amorphous In-Ga-Zn oxide (In:Ga:Zn = 2:1:2), 10 O atoms (those within 4 Å of the defect) at an O vacancy (charge +2; the missing O was bonded to 1 Ga and 3 Zn; nearest metals Ga at 2.1 Å, Zn at 2.2 Å, Zn at 2.3 Å, Zn at 2.7 Å and Zn at 3.2 Å) by r²SCAN (remark: not checked against measurements; a learned potential made the glass; includes a lasting rearrangement of the glass; without the cell's charged background, about 0.2 eV higher per unit of positive charge) -> mean initial-state chemical shift in O 1s binding energy with respect to the same sites in the defect-free host 0.35 eV
neutral In atom interacting with a neutral Re atom in vacuum, lowest electronic state obtained, classical binary collision, repulsive part of the potential only, energy in the centre-of-mass frame by scalar-relativistic PBE0 (remark: not checked against measurements) -> momentum-transport cross section for collisions at 100 eV 5.54 Å², momentum-transport cross section for collisions at 300 eV 3.56 Å², momentum-transport cross section for collisions at 1000 eV 2.06 Å², momentum-transport cross section for collisions at 3000 eV 1.17 Å²
short-circuited Al(001)/BaTiO3(001)/Al(001) capacitor with a tetragonal P4mm film, 17 cation planes thick, ending in TiO2, fcc Al strained to fit the film, abrupt single-domain model by PBEsol with a finer k-mesh on r²SCAN+rVV10 geometries (remark: the same calculation in r2SCAN+rVV10 missed its lab check; carriers spilled into the film in r2SCAN+rVV10, so barriers and fields reflect a pinned band edge, not the interface; includes any change in the interface's bonding) -> change in electron Schottky barrier height on polarization reversal (P away from minus toward the electrode) 0.02 eV
cubic boron monophosphide, F_P defect, q = +1, S = 1/2, F displaced from the lattice site by HSE06 (remark: from a small supercell, whose images affect the defect strongly) -> shortest F–B distance among the neighbors of F and of its initial site 1.46 Å, k_stretch(F–B) for the B closest to F among those adjacent to it or to its initial site 14.3 eV/Å², F–B distance for the 2nd to 4th nearest B atoms among the neighbors of F and of its initial site 2.47 Å, stretching constant k(F–B) for the 2nd–4th nearest B among atoms neighboring F or its starting site -0.4 eV/Å²
the gas-phase reaction SbF → Sb + F by a collision-limit estimate on PBE0-D3(BJ) (remark: not checked against measurements) -> upper bound on log10(k∞/s⁻¹) at 200 °C -28.7, upper bound on log10(k∞/s⁻¹) at 300 °C -21.1, upper bound on log10(k∞/s⁻¹) at 400 °C -15.7
gaseous ReCl3, name: rhenium trichloride by ωB97M-V//ωB97X-D3(BJ) -> ground-state 2S + 1 value 5
amorphous InGaZnO_x (In/Ga/Zn molar ratio 5/1/3), O atom (bonded to 2 In, 1 Ga and 1 Zn; 3.10 Å from the defect) at an O vacancy holding one H (charge -1; as H on metal; the missing O was bonded to 1 Ga and 2 Zn; nearest metals In at 1.6 Å, In at 1.8 Å, Zn at 1.9 Å, Zn at 3.5 Å and In at 3.6 Å) by r²SCAN (remark: such values missed their lab check; a learned potential made the glass; it may ionize in a larger cell; metals trap two of the electrons, and in HSE06 such forms are almost never as stable as charge +1) -> oxygen-17 quadrupolar coupling C_Q 1.95 MHz, η_Q 0.50
neutral B atom interacting with a neutral Ni atom in vacuum, lowest-energy electronic state found by scalar-relativistic r²SCAN -> energy of the next electron configuration found above the lowest at 0.8 Å separation 0.82 eV, energy of the next electron configuration found above the lowest at 0.9 Å separation 0.99 eV
otherwise H-covered GaN(0001), reaction AlCl3(g) + NH2* → NH(AlCl2)* + HCl(g) (exchange with a surface group; the two bonds swap partners) at a surface Ga atom, H on three top atoms in four, a neighbouring Ga bears H, 1.05 nm² cell by HSE06-D3(BJ)//r²SCAN+rVV10 (remark: not checked against measurements; the surface rearranged as it relaxed) -> E_ads before reaction (negative = bound) -2.91 eV, energy of the separated products relative to the separated reactants -0.65 eV, reaction energy excluding product desorption (separated reactants to adsorbed products) -0.93 eV, product desorption energy 0.28 eV
YWC2 (Pnma), r2SCAN structure, axes b < a < c by PBEsol + Boltzmann transport with a constant relaxation time (remark: the same calculation in r2SCAN missed its lab check on Hall coefficients for a constant mean free path; the mean Hall coefficient's sign depends on the scattering that is assumed; so anisotropic that a polycrystal's value can lie far from the mean) -> normal Hall coefficient at 295 K (low field along a, negative for n-type conduction) 2.97 ×10⁻¹⁰ m³/C, ordinary Hall coefficient R_0 at 295 K in a weak field parallel to b (negative for electron-like carriers) -9.11 ×10⁻¹⁰ m³/C, R_H (ordinary, B → 0, B ∥ c, T = 295 K, negative if electron-like) 7.79 ×10⁻¹⁰ m³/C, orientation-averaged normal Hall coefficient at 295 K (low field, negative for n-type conduction) 0.551 ×10⁻¹⁰ m³/C
monoclinic HfO2 (P21/c), In on Hf's site, charge 0, spin 1/2, about C1 symmetry, nucleus: O with 2 Hf at 2.07 to 2.11 Å, 1 O at 2.33 Å and 1 In at 2.49 Å, with the most spin by DD-PBE0 on HSE06 geometries (remark: a lower, rearranged state exists) -> ¹⁷O isotropic hyperfine coupling constant -45.3 MHz, anisotropic part b of the ¹⁷O hyperfine interaction (A∥ = a_iso + 2b) -96.8 MHz, nuclear quadrupole coupling constant of ¹⁷O -11.6 MHz, spin density integrated over the atom's Voronoi cell 0.622 electrons
gaseous RuF6 by PBE0-D3(BJ) -> energy of the BS singlet above the triplet 29.0 kJ/mol
diamond (carbon), Hg_C defect, lowest-energy structure taken separately for each charge by HSE06 (remark: the spin is unsure) -> lowest principal value of the force dipole tensor at defect charge q = 0 (positive when it dilates the crystal) 43.1 eV, intermediate eigenvalue of the elastic dipole tensor in charge state 0 (positive for lattice expansion) 43.6 eV, largest eigenvalue of the defect force-dipole tensor at charge 0 (positive when the defect expands the lattice) 58.9 eV
amorphous-phase InGaZnO4, Zn atom (with a share of the trapped electrons; neighbours O at 1.94, 2.02 and 2.11 Å; nearest metal Ga at 2.58 Å; 1.56 Å from the defect) at an O vacancy holding one H (charge -1; as H on metal; the missing O was bonded to 1 In and 2 Ga; nearest metals Ga at 1.5 Å, Zn at 1.6 Å, Zn at 2.3 Å, Ga at 2.5 Å and Ga at 3.0 Å) by r²SCAN (remark: such values missed their lab check; a learned potential made the glass; metals trap two of the electrons, and in HSE06 such forms are almost never as stable as charge +1) -> C_Q (e²qQ/h) of ⁶⁷Zn -15.3 MHz, η_Q 0.83
Cl-transfer step from adsorbed Al(CH3)3Cl to the Rh(111) surface, Al(CH3)3Cl* → Al(CH3)3* + Cl* by harmonic transition-state theory on rev-vdW-DF2 (remark: this method missed its lab check on barriers; a pose with a barely broken bond is lower; an earlier saddle may be higher; the saddle is mainly another motion than the bond's breaking; further bonds break past the saddle) -> log10 of the forward rate constant in s⁻¹ at 200 °C 9.4, log10 of the forward rate constant in s⁻¹ at 300 °C 10.0, log10 of the forward rate constant in s⁻¹ at 400 °C 10.4
gas-phase dissociative ionization e⁻ + GaEt3 → GaEt2 + C2H5⁺ + 2 e⁻ by ωB97M-V//ωB97X-D3(BJ) (remark: not checked against measurements) -> minimum energy thermochemically required for the reaction at 0 K 10.99 eV